Calculations on the gas-phase insertion TaH3Cp2 + SiCl2 → TaH2(SiHCl2)Cp2 with ωB97X-D3(BJ) yield a r(Ta–H) of the reacting bond in the first reactant of 1.77 angstrom, a Ta–H Mayer bond order in the first reactant (reacting bond) of 0.92 and a Hirshfeld partial charge on the Ta atom of the first reactant of 0.25 e.